DFT results

Compound  Case  Method  Remark  Binding energy Eb of the aluminum 2p3/2 level with respect to the vacuum level of the surface without adsorbates (calibrated to one measured line) [eV]
hydroxylated α-Al₂O₃(0001) (15.3 bridging OH/nm²)  Al atom (in C2H6AlO; bonded to O and C, and to 2 O of the surface) of the adsorbed product of the step O-AlEt2* + H2O → O-AlEt(OH)* + C2H6 (earlier: AlEt3 monomer binds at O-H and loses Et as C2H6), adsorbed at a surface density of 0.73 × 10¹⁴ per cm²  HSE06 ΔSCF on r²SCAN+rVV10 geometries  its lab check passed, but had no case like this; its calibration, in a metal, may not carry over; the product may have lower forms  77.46